rhombohedral ordered Ge0.3Si0.7 (R3m), biaxial ε_∥ = +1.5%, (0001) plane | MACE-MPA-0 (machine-learned potential) | frequency of the lowest Γ-point optical mode (negative values denote imaginary frequencies) 61.51 cm^-1